Simulation summary

compound & space group & system & theory & result \\
\hline
Sr2SnTe3 & Immm & 119Sn Mössbauer spectrum & r2SCAN+rVV10 & Sn isomer shift δ (vs. CaSnO3 or SnO2) 3.78 mm/s; QS(Sn) -0.09 mm/s; EFG tensor eigenvalue Vzz for Sn 1.03 ×10²¹ V/m²; (Vxx − Vyy)/Vzz at the Sn site 0.60 \\
Ag2CaSe4Sn & I222 & Mössbauer hyperfine parameters of 119Sn & r2SCAN+rVV10 & Sn isomer shift δ (vs. CaSnO3 or SnO2) 1.60 mm/s; QS(Sn) 0.09 mm/s; EFG tensor eigenvalue Vzz for Sn -1.09 ×10²¹ V/m²; (Vxx − Vyy)/Vzz at the Sn site 0.06 \\
La9In2Sn & P4/mmm & 119Sn Mössbauer spectrum & r²SCAN & Sn isomer shift δ (vs. CaSnO3 or SnO2) 1.78 mm/s; QS(Sn) -0.01 mm/s \\
Cs2SnBr5Cl & I4mm & 119Sn Mössbauer spectrum & r2SCAN+rVV10 & Sn isomer shift δ (vs. CaSnO3 or SnO2) 0.98 mm/s; QS(Sn) -0.02 mm/s; EFG tensor eigenvalue Vzz for Sn 0.25 ×10²¹ V/m²; (Vxx − Vyy)/Vzz at the Sn site 0.00 \\
SnGe5Te7 & Cmc21 & 119Sn Mössbauer spectrum & r2SCAN+rVV10 & Sn isomer shift δ (vs. CaSnO3 or SnO2) 3.12 mm/s; QS(Sn) -0.65 mm/s; EFG tensor eigenvalue Vzz for Sn 7.50 ×10²¹ V/m²; (Vxx − Vyy)/Vzz at the Sn site 0.55 \\
C2InMn4Sn & P-6m2 & Mössbauer hyperfine parameters of 119Sn & r²SCAN & Sn isomer shift δ (vs. CaSnO3 or SnO2) 2.24 mm/s; QS(Sn) 1.31 mm/s; EFG tensor eigenvalue Vzz for Sn -15.9 ×10²¹ V/m²; (Vxx − Vyy)/Vzz at the Sn site 0.00 \\
Li2ZnSn & Fm-3m & 119Sn Mössbauer spectrum & r²SCAN & Sn isomer shift δ (vs. CaSnO3 or SnO2) 2.14 mm/s; QS(Sn) 0.00 mm/s \\
Ca2PdSn2 & P4/mbm & Mössbauer hyperfine parameters of 119Sn & r²SCAN & Sn isomer shift δ (vs. CaSnO3 or SnO2) 1.89 mm/s; QS(Sn) 1.62 mm/s; EFG tensor eigenvalue Vzz for Sn -18.7 ×10²¹ V/m²; (Vxx − Vyy)/Vzz at the Sn site 0.54 \\
GaSn2Y6 & P-62m & Mössbauer hyperfine parameters of 119Sn & r²SCAN & Sn isomer shift δ (vs. CaSnO3 or SnO2) 1.75 mm/s; QS(Sn) -0.45 mm/s; EFG tensor eigenvalue Vzz for Sn 5.47 ×10²¹ V/m²; (Vxx − Vyy)/Vzz at the Sn site 0.00 \\
Ni5Sn2Y & Immm & Mössbauer hyperfine parameters of 119Sn & r²SCAN & Sn isomer shift δ (vs. CaSnO3 or SnO2) 1.68 mm/s; QS(Sn) 0.98 mm/s; EFG tensor eigenvalue Vzz for Sn -11.2 ×10²¹ V/m²; (Vxx − Vyy)/Vzz at the Sn site 0.59 \\
Ca2Au2Sn & Immm & 119Sn Mössbauer spectrum & r²SCAN & Sn isomer shift δ (vs. CaSnO3 or SnO2) 1.89 mm/s; QS(Sn) 0.75 mm/s; EFG tensor eigenvalue Vzz for Sn -8.84 ×10²¹ V/m²; (Vxx − Vyy)/Vzz at the Sn site 0.33 \\
NbSnTi & P6_3/mmc & Mössbauer hyperfine parameters of 119Sn & r²SCAN & Sn isomer shift δ (vs. CaSnO3 or SnO2) 1.56 mm/s; QS(Sn) -0.27 mm/s; EFG tensor eigenvalue Vzz for Sn 3.29 ×10²¹ V/m²; (Vxx − Vyy)/Vzz at the Sn site 0.00 \\